S1 Se1 Sn2 (11-20) surface (R-3m, No. 166), film thickness 8.4 Å / r2SCAN meta-GGA / ionization energy 4.74 eV